Simulation summary

With r2SCAN, we obtain for GeMoY [Pnma] a Drude plasma frequency of 2.93 eV, a r.m.s. Fermi speed of 3.89 ×10⁵ m/s, a figure of merit ρ0λ of 22.9 ×10⁻¹⁶ Ω m², a minimum plasma frequency of 2.34 eV, a max. plasma freq. of 3.65 eV and a resistivity × MFP along the best axis of 14.6 ×10⁻¹⁶ Ω m². With r2SCAN, we obtain for γ′-vanadia an electron effective mass for density of states calculations of 3.5 mₑ, a conduction-band effective DOS at 300 K of 1.6e+20 cm^-3, a splitting between the lowest and second-lowest conduction bands of 0.00 eV, an effective mass (holes) of 2.6 mₑ, a hole density-of-states effective mass of 4.1 mₑ and a NV (300 K) of 2.1e+20 cm^-3. With r2SCAN, we obtain for RhSn [P6/mmm] an interband part of Im ε(ω) at a photon energy of 3 eV of 11 and an interband part of Im ε(ω) at a photon energy of 5 eV of 8.6. Calculations on Ca2WMoO6 [C2/m] with r²SCAN+U yield a NV (300 K) of 1.8e+20 cm^-3, a valence-band separation Ev1 − Ev2 within the VBM spin channel of 2.92 eV and a magnitude of the VBM offset between spin channels of 0.56 eV. With r2SCAN, we obtain for AgLaPd2 [Pmmn] an avg. Bader charge (La) of 1.56 e, an avg. Bader charge (Pd) of -0.63 e and an avg. Bader charge (Ag) of -0.29 e. With r2SCAN, we obtain for CaMg6Si2 [P4/mmm] a Drude plasma frequency of 4.80 eV, a r.m.s. Fermi speed of 7.36 ×10⁵ m/s, a figure of merit ρ0λ of 16.7 ×10⁻¹⁶ Ω m², a minimum plasma frequency of 4.73 eV, a max. plasma freq. of 4.95 eV and a resistivity × MFP along the best axis of 14.5 ×10⁻¹⁶ Ω m². With r2SCAN, we obtain for ScMgPdPt [P4mm] an interband part of Im ε(ω) at a photon energy of 0.5 eV of 64, an interband part of Im ε(ω) at a photon energy of 0.75 eV of 32, an interband part of Im ε(ω) at a photon energy of 1 eV of 20, an interband part of Im ε(ω) at a photon energy of 1.25 eV of 14, an interband part of Im ε(ω) at a photon energy of 1.5 eV of 12 and an interband part of Im ε(ω) at a photon energy of 2 eV of 11. With r2SCAN, we obtain for In3Ti2Zr3 [P63/mcm] a net spin moment of 0.24 μB/atom. With r²SCAN + SOC, we obtain for BiCuSe2 [Pnma] a spin splitting of the valence band of 0.00 meV, a spin-splitting coefficient αVB of 0.00 eV Å, an energy separation of the spin-split conduction bands of 0.00 meV and a conduction-band spin-splitting coefficient α of 0.00 eV Å. With r²SCAN+rVV10, we obtain for Ce2Cs3NpTe6 [C2/m] an a-axis electron effective mass of 17 mₑ and an electron effective mass along b of 19 mₑ. With r2SCAN, we obtain for GaInMg4Pt2 [P-6m2] a nearest-neighbour bond length d(Pt–Ga) of 2.60 angstrom, a nearest-neighbour bond length d(Pt–In) of 2.60 angstrom and a nearest-neighbour bond length d(Mg–Pt) of 2.79 angstrom. With r2SCAN, we obtain for Ag4Hf3 [I4/mmm] a dNN(Ag–Ag) of 2.85 angstrom and a nearest-neighbour bond length d(Hf–Ag) of 2.90 angstrom.